Calculated properties

At the PW91 level, the (010) surface of ZrTiSi2 [Pmn21] (20.3 Å film) (remark: doubtful: it includes the strain energy of another functional's geometry) shows a γ_surf of 2.39 J/m^2. At the PBEsol level, the (100) surface plane of trirutile MgSb2O6 (9.4 Å film) shows a γ_surf of 1.30 J/m^2. According to PBEsol, the (101) surface plane of Th2Al [I4/mcm] (13.5 Å film) has a γ_surf of 1.41 J/m^2. According to LDA, the (11-20) surface plane of GaAlN2 [P3m1] (9.5 Å film) (remark: doubtful: it includes the strain energy of another functional's geometry) has a γ_surf of 2.22 J/m^2. At the r2SCAN level, the (001) surface plane of Na2Be2O3 [P2_1/c] (4.9 Å film) shows a γ_surf of 0.89 J/m^2. At the r2SCAN level, the (11-20) surface plane of Ga2AlP2As [P3m1] (7.8 Å film) (remark: doubtful: it includes the strain energy of another functional's geometry) shows a γ_surf of 0.86 J/m^2. According to PBEsol, the (100) surface of FeAlF5 [Immm] (9.0 Å film) has a γ_surf of 0.71 J/m^2. According to LDA, the (001) surface plane of MnZnTe2 [Pnnm] (8.3 Å film) has a γ_surf of 0.48 J/m^2. According to MACE-MPA-0+D3(BJ) (machine-learned potential), the (10-10) surface plane of GaN (11.0 Å film) has a γ_surf of 1.90 J/m^2. At the PBEsol level, the (11-20) surface plane of HgCd2ZnO4 [P3m1] (5.2 Å film) shows a γ_surf of 0.60 J/m^2. According to PET-OMat-S (machine-learned potential), the (100) surface plane of WTaSi4 [Cmmm] (9.2 Å film) has a γ_surf of 1.98 J/m^2. At the PBE level, the (010) surface of TaMo4 [Fmmm] (9.1 Å film) shows a γ_surf of 2.72 J/m^2. According to LDA, the (100) surface plane of InGaSeTe [C2] (8.4 Å film) (remark: doubtful: it includes the strain energy of another functional's geometry) has a γ_surf of 0.17 J/m^2. At the CHGNet 0.3.0 (machine-learned potential) level, the (0001) surface plane of Fe2O3 [R-3c] (8.9 Å film) shows a γ_surf of 0.76 J/m^2. In experiments on Fe2O3 (R-3c), the mean surface energy is 1.357 J/m². At the PBE level, the (010) surface plane of BiSbO4 [Cmmm] (7.4 Å film) shows a γ_surf of 0.22 J/m^2. At the EAM (force field) level, the (111) surface of Ag3Pd [Pm-3m] (4.7 Å film) shows a γ_surf of 1.03 J/m^2. At the PET-MAD-S 1.6 (machine-learned potential) level, the (100) surface plane of ScAlPAs [Pmn2_1] (6.1 Å film) shows a γ_surf of 0.75 J/m^2. According to PBE, the (110) surface plane of TaRu2Al [P4/mmm] (6.6 Å film) has a γ_surf of 2.42 J/m^2. According to PBEsol, the (111) surface plane of Ru3Pt [Pm-3m] (4.4 Å film) has a γ_surf of 2.46 J/m^2. According to PET-MAD-S 1.6 (machine-learned potential), the (001) surface of MnP-type IrSi [Pnma] (9.4 Å film) has a γ_surf of 2.16 J/m^2. At the BLYP level, the (11-20) surface of NaBeAs [P63/mmc] (7.6 Å film) shows a γ_surf of 0.61 J/m^2. At the MACE-MPA-0 (machine-learned potential) level, the (010) surface of TaNbAsP [Imm2] (5.1 Å film) shows a γ_surf of 2.25 J/m^2. According to PBEsol, the (001) surface plane of TiO2(B) [C2/m] (18.8 Å film) has a γ_surf of 0.56 J/m^2. Measurements on TiO2 (rutile, P42/mnm) find a mean surface energy of 2.2 J/m² (calorimetry). At the PBE+D3(BJ) level, the (010) surface plane of Mg3Zn2O5 [Immm] (8.6 Å film) (remark: doubtful: it includes the strain energy of another functional's geometry) shows a γ_surf of 1.22 J/m^2.